Crystal  Case  Theory  Remark  Result
amorphous In-Zn oxide (In:Zn = 1:2)  Zn atom (bonded to 4 O; 2.01 Å from the defect) at an O vacancy (charge +2; the missing O was bonded to 4 Zn; nearest metals Zn at 2.0 Å, Zn at 2.1 Å, Zn at 2.3 Å, Zn at 2.5 Å and Zn at 3.5 Å)  LAK on r2SCAN geometries  such values missed their lab check; a learned potential made the glass; includes a lasting rearrangement of the glass  ⁶⁷Zn quadrupolar coupling constant C_Q 26.3 MHz
m-HfO2  S replacing O adjacent to Si replacing Hf, charge -1, spin 1/2, on the O site with 4 Hf at a mean 2.20 Å, about C1 symmetry, nucleus: O with 1 Si at 1.66 Å and 2 Hf at 2.10 to 2.19 Å, 1.66 Å from the atom with the most spin  r2SCAN on HSE06 geometries  this charge is never the stable one; in a test radical the isotropic part was over 25% off the all-electron value  isotropic hyperfine parameter a for ¹⁷O -48.7 MHz; ¹⁷O anisotropic hfi parameter (A∥ − a)/2 -4.25 MHz